Computed values

crystal & space group & functional & formation energy [eV per atom] & expt. \\
\hline
tetragonal ordered In$_{0.4}$Ga$_{0.6}$ & I4mm & r2SCAN & 0.07 & - \\
tetragonal CaPd$_2$CuAs & P4/nmm & r2SCAN+rVV10 & -0.66 & - \\
tetragonal ordered In$_{0.5}$Al$_{0.5}$Sb & P-4m2 & r2SCAN+rVV10 & -0.21 & - \\
Li6Co7Al16 & Fm-3m & r2SCAN & -0.34 & - \\
cubic Mg$_2$PdP & Fm-3m & r2SCAN & -0.42 & - \\
tetragonal Zr$_2$NbGe$_2$ & P4/mbm & r2SCAN & -0.84 & - \\
triclinic NaNbI$_2$Cl$_6$ & P-1 & optB86b-vdW & -1.25 & - \\
cubic NaSrAlWO$_6$ & F-43m & r2SCAN+rVV10 & -2.88 & - \\
orthorhombic CsYBeSe$_3$ & Cmcm & r2SCAN+rVV10 & -1.66 & - \\
trigonal Rb$_2$PdC$_2$ & P-31m & r2SCAN+rVV10 & -0.01 & - \\
Ru3Os9B14H2 & P3m1 & r2SCAN & -0.23 & - \\
hexagonal Y$_5$Ir$_3$ & P6$_3$/mcm & r2SCAN+rVV10 & -0.76 & - \\
monoclinic AuSbTe & C2/m & r2SCAN & -0.10 & - \\
Ba4Hf3PoO12 & I4/m & r2SCAN & -3.21 & - \\
YbCl2 & Pnnm & r2SCAN+rVV10 & -2.67 & YbCl2 (Pbca): formation enthalpy = -191.1 kcal/mol, or -2.762 eV/atom (298 K) \\
orthorhombic CaSiC & Cmcm & r2SCAN+rVV10 & -0.23 & - \\
trigonal ordered Ta$_{0.5}$Nb$_{0.5}$SeCl & P3m1 & r2SCAN+D4 & -1.25 & - \\
rhombohedral Sn$_2$TaS$_2$ & R-3m & vdW-DF-cx & -0.70 & - \\
monoclinic BaPr$_2$S$_4$ & P2/m & r2SCAN & -2.34 & - \\
rhombohedral Be$_2$ZnP$_2$ & R3m & r2SCAN & -0.28 & - \\
orthorhombic ScCoSb & Pnma & r2SCAN & -0.65 & - \\
BiMgI2 & R-3m & r2SCAN+rVV10 & -0.88 & - \\
NbP2O7 & P-1 & r2SCAN & -2.36 & - \\
Li8Tc & R-3 & r2SCAN & 0.26 & - \\